DFT results

When PdNi3Si4 (Pm) is calculated with SevenNet-l3i5 (machine-learned potential), the formation enthalpy is -0.51 eV/atom.
We ran TPSS on rock-salt HfC (Fm-3m) (under uniaxial strain of +2% in the [001] direction) and found that its volume per atom is 12.7 Å^3/atom.
When YScSi2O7 (C2) (+5.4% shear strain between [010] and [100]) is calculated with GW (G₀W₀@PBE), the theoretical E_gap is 7.55 eV.
When TlKMnF4 (I4mm) is calculated with CHGNet 0.3.0+D3(BJ) (machine-learned potential), the incompressibility is 43 GPa.
When YFe2 (Fd-3m) is calculated with DFT-PBEsol, the formation enthalpy is -0.10 eV/atom.
We ran rigid-ion Morse (force field) on ordered Sn0.75Si0.25O2 (R-3) (remark: without LO-TO splitting) and found that its highest phonon wavenumber at q = 0 (without LO–TO splitting) is 826 cm⁻¹.
When LiAlFe4Se8 (F-43m) is calculated with DFT-PBEsol, the volume per atom is 18.2 Å^3/atom.
We ran DFT-PBEsol on WMoN2 (Pmm2) (-2.4% uniaxial strain along [001]) and found that its density of states within about 0.2 eV of the Fermi energy is 0.501 states/eV per atom, its mean magnitude of the group velocity on the Fermi surface is 5.661 10⁵ m/s, its elastic strain energy is 10.16 meV/atom and its uniaxial stress σ (positive in tension) is -13.46 GPa.
We ran LAK on Ca3BiPO8 (R3m) (remark: doubtful: it includes the strain energy of another functional's geometry) and found that its formation enthalpy is -2.42 eV/atom.
We ran DFT-PBEsol on Co3GeSi2 (Cmmm) (under biaxial strain of +1% in the (010) plane) and found that its net magnetization is 0.28 Bohr magnetons per atom.
When NbZr3O8 (R-3m) (pressurized to 2.5 GPa) is calculated with DFT (LDA) (remark: doubtful: the average over energy may be far from the value at the Fermi level itself, and can even change the other way), the density of states within about 0.4 eV of the Fermi energy is 0.319 states/eV per atom.
When TaP (P-6m2) is calculated with DFT (LDA), the lowest optical phonon frequency at Γ (imaginary shown as negative) is 349.6 cm⁻¹.